Compound & Symmetry & System & Functional & Remark & Vertical emission energy for radiative electron capture at charge state 0 [eV] & Vertical photoionisation energy for electron release from charge state -1 [eV] & Vertical emission energy for radiative hole capture at charge state -1 [eV] & Vertical optical ionization energy, hole to the valence band, initial charge state 0 [eV] \\
\hline
α-quartz silica & P3221, No. 154 & As at the Si position complexed with Zr at the Si position, spin magnetic moments of 1 and 0 μB in charge states 0 and -1, respectively & HISS & one charge is never the lowest (negative U); such values missed their lab check & 2.32 & 6.59 & 2.39 & 6.66 \\